DFT results

When CH$_2$N(a) → HCN(a) + H(a) on the Mo(110) facet is calculated with rev-vdW-DF2 (remark: not checked against measurements), the energy change of the surface reaction, each species adsorbed on its own is -0.71 eV.